Simulation summary

Formula  System  Theory  Remark  Result
3C-SiC (F-43m) containing 1.8×10²¹ cm⁻³ of substitutional Al_C (3.7% of the C sublattice)  periodic array of neutral dopants, at the undoped r2SCAN lattice, no spin-orbit coupling  HSE06 on r²SCAN geometries  not checked against measurements; the valence band edge is ill-defined  calculated mean energy of the second-lowest majority-spin impurity band in the gap (above the valence band edge) 1.36 eV; calculated bottom of the second-lowest majority-spin impurity band in the gap (above the valence band edge) 0.97 eV; calculated top of the second-lowest majority-spin impurity band in the gap (above the valence band edge) 1.60 eV; filling of the second-lowest majority-spin impurity band in the gap 100 %; share on Al of the second-lowest majority-spin impurity band in the gap 20 %; contribution of the neighbors of Al to the second-lowest majority-spin impurity band in the gap 30 %
Ga-substituted 4H-SiC (P63mc, 2.78% of C atoms replaced, dopant density 1.3×10²¹ cm⁻³)  periodic array of neutral dopants, site beside 4 Si (hexagonal), at the undoped r2SCAN lattice, site symmetry 3m, no spin-orbit coupling  LAK on r²SCAN geometries  not checked against measurements; another form is close in energy, and other methods may prefer it; the valence band edge is ill-defined  calculated mean energy of the second-lowest majority-spin impurity band in the gap (above the valence band edge) 0.77 eV; calculated bottom of the second-lowest majority-spin impurity band in the gap (above the valence band edge) 0.65 eV; calculated top of the second-lowest majority-spin impurity band in the gap (above the valence band edge) 1.29 eV; filling of the second-lowest majority-spin impurity band in the gap 100 %; share on Ga of the second-lowest majority-spin impurity band in the gap 30 %; contribution of the neighbors of Ga to the second-lowest majority-spin impurity band in the gap 25 %
3C-SiC (F-43m) containing 3.0×10²¹ cm⁻³ of substitutional Ga_C (6.25% of the C sublattice)  periodic array of neutral dopants, at the undoped r2SCAN lattice, no spin-orbit coupling  LAK on r²SCAN geometries  not checked against measurements; its carriers are neither clearly free nor bound; the valence band edge is ill-defined  calculated mean energy of the second-lowest majority-spin impurity band in the gap (above the valence band edge) 1.00 eV; calculated bottom of the second-lowest majority-spin impurity band in the gap (above the valence band edge) 0.63 eV; calculated top of the second-lowest majority-spin impurity band in the gap (above the valence band edge) 1.36 eV; filling of the second-lowest majority-spin impurity band in the gap 89 %; share on Ga of the second-lowest majority-spin impurity band in the gap 30 %; contribution of the neighbors of Ga to the second-lowest majority-spin impurity band in the gap 25 %
4H-SiC (P63mc) with Bi on 2.78% of the C sites (1.3×10²¹ cm⁻³)  periodic array of neutral dopants, site beside 4 Si (hexagonal), at the undoped r2SCAN lattice, site symmetry 3m, no spin-orbit coupling  LAK on r²SCAN geometries  not checked against measurements; another form is close in energy, and other methods may prefer it; its carriers are neither clearly free nor bound; the valence band edge is ill-defined  calculated mean energy of the second-lowest majority-spin impurity band in the gap (above the valence band edge) 0.72 eV; calculated bottom of the second-lowest majority-spin impurity band in the gap (above the valence band edge) 0.36 eV; calculated top of the second-lowest majority-spin impurity band in the gap (above the valence band edge) 1.00 eV; filling of the second-lowest majority-spin impurity band in the gap 100 %; share on Bi of the second-lowest majority-spin impurity band in the gap 30 %; contribution of the neighbors of Bi to the second-lowest majority-spin impurity band in the gap 15 %